GGA-PBE predicts that cubic VKRb2F6 (Fm-3m) (uniaxially strained by -3.6% along [111]) has a total magnetic moment per atom of 0.20 μB/atom.